Compound  Case  Functional  H-O bond length (bond that breaks during the reaction) [Å]  Mayer bond order for the hydrogen–oxygen bond that undergoes cleavage in the reaction  Mo-H bond distance (bond that forms during the reaction) [Å]  Mayer bond order of the Mo–H bond formed in the reaction  Mo-O bond distance (bond that forms during the reaction) [Å]  Mayer bond order of the Mo–O bond formed in the reaction
reactant complex of the gas-phase reaction MoCp2 + SiF(OH)(OSiH3)2 → MoH(OSiF(OSiH3)2)Cp2  triplet; second reactant: a molecular model of a silanol beside a fluoride; surface modeled: silica  ωB97X-D3(BJ)  0.98  0.87  2.66  0.06  3.60  0.00